Calculated properties

orthorhombic CaOsSi2 (Cmcm, no. 63) by r2SCAN meta-GGA → magnetization M 0.00 μB/atom